compound, case, theory, remark, migration energy at +2% biaxial strain in the (001) plane [eV]
monoclinic HfO2, "Cu hopping between interstitial positions, path: the lowest for long-range travel, charge +2", r²SCAN, a rival form or path lies close; the supercell may bias an open shell's anisotropy; it may have changed its form; not checked against measurements, 3.036